Calculated properties

hexagonal GaGeNi6 in P-6m2, #187 | r2SCAN+rVV10 (remark: the magnetic order is undecided) | largest atomic moment: 0.12 μB | magnetisation: 0.07 T | size of the spin polarisation at Fermi level: 54 % | lead of parallel spins over the best other order: 1 meV per magnetic atom
tetragonal EuRh2Si2 in I4/mmm, #139 | DFT-r2SCAN | bulk modulus: 122 GPa
tetragonal La2O8SbTa in I-4, #82 | DFT-HSE06 | net moment: 0.00 μB/atom
tetragonal As2NaRh2 in I4/mmm, #139 | DFT-r2SCAN | net moment: 0.00 μB/atom
cubic Br3CsPd in Pm-3m, #221 | DFT-r2SCAN | density: 5.42 g/cm³ | energy above competing phases: 0 meV/atom | cohesive energy: 2.86 eV/atom
CsRb2Na3P2 in P3m1 | LAK | volume: 34.0 Å³/atom
rhombohedral Hf2IrMn in R-3m, #166 | DFT-r2SCAN | net moment: 0.69 μB/atom
orthorhombic CrS3Sb in Pnma, #62 | DFT-r2SCAN | net moment: 0.60 μB/atom
tetragonal Be6CoFeNi2 in P4/mmm, #123 | DFT-r2SCAN | shear modulus: 121 GPa | Young's modulus: 293 GPa
monoclinic AuCr2LiO4 in Cm, #8 | r2SCAN+U | largest atomic moment: 2.41 μB | magnetisation: 0.00 T | lead of parallel spins over the best other order: -21 meV per magnetic atom
orthorhombic Cl2CrO2 in Fmm2, #42 | DFT-PBE | net moment: 0.00 μB/atom
Ni2ZnAl in Fm-3m | DFT-r2SCAN | density: 7.47 g/cm³ | energy above competing phases: 7 meV/atom | cohesive energy: 4.05 eV/atom | states at Fermi level: 0.50 per eV per atom
orthorhombic Ga13Sc4 in Cmmm, #65 | DFT-r2SCAN | energy of formation: -0.38 eV/atom
monoclinic BiIrLaO6 in Pc, #7 | DFT-r2SCAN | density: 8.21 g/cm³ | energy above competing phases: 32 meV/atom | cohesive energy: 5.11 eV/atom
monoclinic Ag2F7K in C2, #5 | a learned potential, on a structure that the potential relaxed and DFT didn't | volume by a learned potential, on a structure that it relaxed and DFT didn't: 15.45 Å³ per atom | formation energy by a learned potential, on a structure that it relaxed and DFT didn't: -1.375 eV per atom | energy above rivals by a learned potential, on a structure that it relaxed and DFT didn't: 38 meV per atom
rhombohedral Ag2Ba2C3S3 in R-3m, #166 | r2SCAN+rVV10 | density: 4.97 g/cm³ | cohesive energy: 5.29 eV/atom
triclinic Fe3Lu4O12 in P1, #1 | r2SCAN+U (remark: the magnetic order is undecided) | net moment: 0.11 μB/atom
RbSc2SbSe5 in P21/m | DFT-HSE06 | theoretical band gap: 1.80 eV
rhombohedral Ce3Pt2 in R-3, #148 | DFT-r2SCAN | volume: 26.6 Å³/atom
monoclinic HMnO3Sb in Cc, #9 | r2SCAN+U | density: 4.83 g/cm³
cubic BaK4O12U3 in Im-3m, #229 | DFT-HSE06 | theoretical least direct gap: 3.91 eV
orthorhombic As2PtSr2Zn in Pmmn, #59 | DFT-PBE | volume: 24.3 Å³/atom
orthorhombic B3C2Ce2 in Cmmm, #65 | DFT-PBE | volume: 12.8 Å³/atom
orthorhombic BaCl4Mn in Cmc21, #36 | r2SCAN+U+rVV10 | energy of formation: -2.27 eV/atom